According to r2SCAN, a neutral Nd vacancy in Nd5Ir2 [C2/c] (remark: 4f moments left out) has a change in total supercell magnetisation on introducing a vacancy of 0.00 μB.
At the r2SCAN+rVV10 level, Sc$_3$HgN (scandium mercury nitride) [No. 221] shows a bulk elastic modulus of 124 GPa.